Computed values

[DFT (PBEsol)] Ba₂SrTi₃O₉ (Pmm2, No. 25) (remark: doubtful: the cell's symmetry or starting geometry may have kept it from a lower structure): mean electron effective mass = 0.61 m_e